First-principles data

Q: What does r²SCAN+rVV10 give for Zr<sub>4</sub>InTe<sub>8</sub> in R-3m?
A: The interband ε<sub>2</sub> at 0.5 eV is 11, the interband ε<sub>2</sub> at 0.75 eV is 12, the interband ε<sub>2</sub> at 1 eV is 13, the interband ε<sub>2</sub> at 1.25 eV is 14, the interband ε<sub>2</sub> at 1.5 eV is 18 and the interband ε<sub>2</sub> at 2 eV is 8.0.

Task: estimate the r2SCAN meta-GGA result for La2Pt4InSb3 in P-4m2.
Answer: interband ε<sub>2</sub> at 3 eV 11 and interband ε<sub>2</sub> at 5 eV 8.0